Simulation summary

At the r²SCAN level, a Kr_i center in hexagonal Mg3BN3 shows a binding energy Eb of one inserted Kr atom of -5.10 eV, a partial atomic volume of a single added Kr atom of 15.1 Å^3 and a M_tot(host cell + one Kr atom) − M_tot(host cell) of 0.00 μ_B.